Simulation summary

compound  case  functional  remark  result
bare Ru(10-10)  reaction [C6H5N]H* + Hf(NMe2)4 → [C6H5N]Hf(NMe2)3* + HNMe2 (Hf(NMe2)4 = tetrakis(dimethylamido)hafnium) at a full inhibitor layer of aniline (bound by aniline → C6H6N* + ½ H2; 3.3 per nm²), 0.92 nm² cell, gas at 10 Pa  transition-state theory on r²SCAN+rVV10  not checked against measurements; r2SCAN+rVV10's magnetism here may be an artefact; with estimated vibrations  log10 of the reverse rate constant in s⁻¹ at 250 °C 6.8; log10 of the reactive sticking coefficient at 250 °C -16.0
clean (110) facet of W  reaction W(CO)6 → W(CO)5* + CO* at a full inhibitor layer of aniline (bound by aniline → C6H6N* + ½ H2; 2.7 per nm²), less one molecule per cell,, at a gas pressure of 10 Pa, in a 1.48 nm² simulation cell  transition-state theory on optB88-vdW//r²SCAN+rVV10  not checked against measurements; from a constrained structure, not a true saddle; other bonds change too; the top may be a constrained point on the way into the layer; with estimated vibrations  log10 of the reverse rate constant in s⁻¹ at 250 °C -13.9
bare (100) face of TiN  reaction MoCl5 → MoCl4* + Cl* at a full inhibitor layer of phenylphosphonic acid (bound by PhPO3H2 → PC6H6O3* + ½ H2; 4.5 per nm²), at a gas pressure of 10 Pa, in a 1.78 nm² simulation cell  transition-state theory on rev-vdW-DF2//r²SCAN+rVV10  not checked against measurements; a product has no bond to the surface, and might desorb; each molecule is taken to wait as the bound ion; from a constrained structure, not a true saddle; the top may be a constrained point on the way into the layer; with estimated vibrations  log10 of the reverse rate constant in s⁻¹ at 400 °C 1.4
clean (111) facet of Cu  reaction Al(iBu)3 → C12H26Al* + H* (by C-H scission; Al(iBu)3 = triisobutylaluminium) at a full inhibitor layer of aniline (bound by aniline → C6H6N* + ½ H2; 5.4 per nm²), at a gas pressure of 10 Pa, in a 1.48 nm² simulation cell  transition-state theory on optB88-vdW//r²SCAN+rVV10  not checked against measurements; a surface atom is drawn up, over an unknown barrier; an unconfirmed saddle; other bonds change too; with estimated vibrations  log10 of the reverse rate constant in s⁻¹ at 250 °C 6.1
(110) face of molybdenum with a half monolayer of atomic oxygen adsorbed in threefold hollow positions (2×1 periodicity)  reaction HfCp(NMe2)3 → C11H22HfN3* + H* (by C-H scission, on the surface's metal atoms; HfCp(NMe2)3 = (cyclopentadienyl)tris(dimethylamido)hafnium), at a gas pressure of 10 Pa, in a 1.12 nm² simulation cell  transition-state theory on optB88-vdW//r²SCAN+rVV10  r2SCAN+rVV10 missed its lab check on sticking probabilities; a lower path may exist; other bonds change too; with estimated vibrations  log10 of the reverse rate constant in s⁻¹ at 250 °C -0.7; log10 of the reactive sticking coefficient at 250 °C 0.0
amorphous HfO2 with 6.7 OH per nm²  reaction [C6H6N]* + Hf(OiPr)4 → OiPr* + [C6H6N]Hf(OiPr)3 (Hf(OiPr)4 = tetraisopropoxohafnium) at a full inhibitor layer of aniline (bound by aniline + OH* → C6H6N* + H2O; 4.2 per nm²), 1.19 nm² cell, gas at 10 Pa  transition-state theory on ωB97M-V//r²SCAN+rVV10  not checked against measurements; from a constrained structure, not a true saddle; one patch of a glass that a learned potential made; with estimated vibrations  log10 of the reverse rate constant in s⁻¹ at 250 °C 5.5; log10 of the reactive sticking coefficient at 250 °C -10.6